Crystal, Case, Method, Remark, Lower bound on the transition state's imaginary frequency [cm-1]
amorphous SiO2 surface with 4.1 OH groups per square nanometer, "reaction O-H* + O-Nb(NtBu)(NEt2)2* → (O)2Nb(NtBu)(NEt2)* + HNEt2 (later ligand exchange; following O-H* + Nb(NtBu)(NEt2)3 → O-Nb(NtBu)(NEt2)2* + HNEt2; the grafted Nb is bonded to one O of the surface), slab area 1.45 nm² per cell", r2SCAN+rVV10, one patch of a glass that a learned potential made; so low a frequency is only rough, 68